{"formula": "triclinic VP₂O₄Cl₇", "sg": "No. 2", "xc": "r2SCAN+rVV10", "hole effective mass at 17° from [101] [m₀]": 17, "hole effective mass at 19° from [011] [m₀]": 30}
{"formula": "monoclinic Nb₂OF₈", "sg": "No. 13", "xc": "r2SCAN+rVV10", "hole effective mass along the b axis [m₀]": 19, "hole effective mass at 22° from [101] [m₀]": 40}
{"formula": "CsSbTeO6", "sg": "Imma", "xc": "r²SCAN", "a-axis hole mass m_h,a [m₀]": 1.6, "effective mass of holes in the c direction [m₀]": 3.1, "hole effective mass along the b axis [m₀]": 6.3}
{"formula": "Sn(SCN)2", "sg": "P-1", "xc": "r2SCAN+rVV10", "hole effective mass at 2° from the b axis [m₀]": 0.44, "hole effective mass at 26° from [101] [m₀]": 3.3, "hole effective mass at 18° from [101̄] [m₀]": 4.7}
{"formula": "monoclinic K₂AuAsS₄", "sg": "No. 11", "xc": "r2SCAN+rVV10", "hole effective mass along the b axis [m₀]": 0.43, "a-axis hole mass m_h,a [m₀]": 2.7}
{"formula": "TlNiO₃ perovskite", "sg": "No. 14", "xc": "r2SCAN+U", "m* of holes at 6° from the normal to (001) [m₀]": 7.2, "effective mass of holes in the plane normal to that direction [m₀]": 0.54}
{"formula": "CaThCl6", "sg": "R-3", "xc": "r2SCAN+rVV10", "hole eff. mass (ab plane) [m₀]": 6.3, "effective mass of holes in the c direction [m₀]": 6.6}
{"formula": "AlH3", "sg": "Pnnm", "xc": "r²SCAN", "hole effective mass along the b axis [m₀]": 0.52, "a-axis hole mass m_h,a [m₀]": 0.74, "effective mass of holes in the c direction [m₀]": 7.0}